WC gives Br substituting for O (next to 1 Cd and 3 Mg) in ZnCdMgO3 (P1) (1 in every 12 substituted) (remark: doubtful: it includes the strain energy of another functional's geometry) a substitution energy of 2.84 eV.
DFT-PBEsol predicts that a neutral O interstitial in Sc2Ga5InN8 (P-42m) (32-atom supercell) has a largest shift of a host atom of 0.616 Å.